First-principles data

Task: estimate the r²SCAN result for Sc-doped wurtzite GaN with Sc on 16.7% of cation sites (stress-free, Ga40Sc8N48 SQS supercell, one configuration).
Answer: a-axis lattice parameter 3.242 Å and cell parameter c 5.207 Å

Q: What does LDA give for (Mg, Hf) co-doped layered hexagonal AlN with 25% Mg and 25% Hf on the cation sites, layers held flat (stress-free, Al24Mg12Hf12N48 SQS supercell, one configuration) (remark: not checked against measurements)?
A: The a-axis lattice parameter is 3.462 Å and the cell parameter c is 4.279 Å.